First-principles data

crystal  symmetry  system  method  remark  ionization potential [eV]
B-Ta2O5  C2/c  (001) surface, 8.0 Å film  HSE  -  9.5
monoclinic ordered WS1.5Se0.5  Cm, no. 8  2D sheet, 1-layer-thick film  LDA  doubtful  6.0